AM05 gives a neutral gold antisite on the scandium site in ScAu4Zn2Al in R-3m, No. 166 (32-atom cell, from the pure elements) (remark: doubtful: it includes the strain energy of another functional's geometry) an E_f of 2.07 eV.
DFT-PBEsol gives a neutral zirconium antisite on the chromium site in Zr2Ti2CrN5 in R3m, No. 160 (40-atom cell, from the pure elements) an E_f of -2.12 eV.
DFT-PBEsol gives a neutral Ag vacancy (site 1 of 4) in Ag5Al3 in Cm (32-atom cell, Ag-rich) an E_f of 0.72 eV.
MS0 predicts that a neutral O interstitial in WMo2SnS8 in P3m1 (36-atom cell, from the pure elements) (remark: doubtful: it includes the strain energy of another functional's geometry) has an E_f of -0.41 eV.
MS0 gives a neutral As-on-Al antisite (next to 2 As and 2 P) in In4Al4P3As5 in Cm (32-atom cell, from the pure elements) (remark: doubtful: it includes the strain energy of another functional's geometry) an E_f of 2.84 eV.
optB88-vdW gives a neutral Sb vacancy (site 3 of 4) in In3Al3P2Sb4 in P1 (24-atom cell, from the pure elements) (remark: doubtful: it includes the strain energy of another functional's geometry) an E_f of 1.37 eV.
DFT (LDA) gives a neutral Ge vacancy (site 2 of 4) in Co3NiGe8 in C2 (36-atom cell, from the pure elements) (remark: doubtful: it includes the strain energy of another functional's geometry) an E_f of 2.02 eV.
HSE06+D3(BJ) predicts that a neutral sulfur antisite on the tin site (site 3 of 3) in HfSn3S6Se2 in P3m1, No. 156 (36-atom cell, from the pure elements) (remark: doubtful: it includes the strain energy of another functional's geometry) has an E_f of 3.85 eV.
hybrid DFT (HSE06) predicts that a neutral lithium antisite on the titanium site in LiTiNO in Pmmn, No. 59 (32-atom cell, from the pure elements) (remark: doubtful: it includes the strain energy of another functional's geometry) has an E_f of 9.19 eV.
SevenNet-0 (machine-learned potential) gives a neutral magnesium antisite on the zinc site (site 1 of 4) in MgCd2Zn4Te7 in R3m, No. 160 (42-atom cell, from the pure elements) an E_f of -0.85 eV.
r2SCAN+rVV10 predicts that a neutral Ca vacancy (14-fold site) in Ca3Ni2Ga3 in P-1 (32-atom cell, from the pure elements) has an E_f of 2.39 eV.
PET-OMat-S (machine-learned potential) predicts that a neutral palladium antisite on the zinc site (14-fold site) in Pd4Zn2GaSn in P4/mmm, No. 123 (32-atom cell, from the pure elements) has an E_f of -0.30 eV.
hybrid DFT (HSE06) predicts that a neutral missing manganese atom in MgMn2Te4 in I4_1/amd, No. 141 (28-atom cell, from the pure elements) (remark: doubtful: it includes the strain energy of another functional's geometry) has an E_f of 3.21 eV.
hybrid DFT (HSE06) gives a neutral Mo vacancy (site 2 of 2) in HfMo2N3 in P6322 (36-atom cell, from the pure elements) (remark: doubtful: it includes the strain energy of another functional's geometry) an E_f of 0.60 eV.
r2SCAN+SOC gives a neutral N vacancy (site 1 of 3) in Hf3Zr3CN3 in Cm (30-atom cell, from the pure elements) (remark: doubtful: it includes the strain energy of another functional's geometry) an E_f of 3.87 eV.
hybrid DFT (HSE06) predicts that a neutral Ti vacancy in Ti3Nb3Ge2Si in P31m (27-atom cell, from the pure elements) (remark: doubtful: it includes the strain energy of another functional's geometry) has an E_f of 1.80 eV.
DFT (r2SCAN) gives a neutral silicon antisite on the germanium site (next to 3 Si and 1 Sn) in SnSi2Ge3 in P6_3mc, No. 186 (36-atom cell, from the pure elements) an E_f of 0.10 eV.
DFT (LDA) gives a neutral missing silicon atom (next to 2 Ge and 2 Si) in Si3Ge2Sn in I-4m2, No. 119 (30-atom cell, from the pure elements) (remark: doubtful: a label or description may not fit the structure that was computed) an E_f of 1.12 eV.
PET-OMAD-S (machine-learned potential) gives a neutral missing tellurium atom (5-fold site) in Hf2InTe4 in P2/m, No. 10 (28-atom cell, from the pure elements) an E_f of 2.23 eV.
N12 gives a neutral missing calcium atom in Ca2MgAu in P4/mmm, No. 123 (32-atom cell, from the pure elements) (remark: doubtful: it includes the strain energy of another functional's geometry) an E_f of 1.29 eV.
OFR2 predicts that a neutral Ta vacancy (site 2 of 4) in Ta4NbCN4 in P3m1 (40-atom cell, from the pure elements) (remark: doubtful: it includes the strain energy of another functional's geometry) has an E_f of 3.92 eV.
DFT (r2SCAN) predicts that a neutral boron interstitial defect in Hf5IrNi2 in Fmmm, No. 69 (32-atom cell, from the pure elements) has an E_f of 0.09 eV.
DFT (LDA) gives a neutral selenium antisite on the tungsten site (site 2 of 2) in W2CrS4Se2 in P3m1, No. 156 (36-atom cell, from the pure elements) (remark: doubtful: it includes the strain energy of another functional's geometry) an E_f of 6.49 eV.
MS-B86bl predicts that a neutral O vacancy (site 5 of 5) in Al2Ge2O7 in P21/m (44-atom cell, from the pure elements) (remark: doubtful: it includes the strain energy of another functional's geometry) has an E_f of 3.67 eV.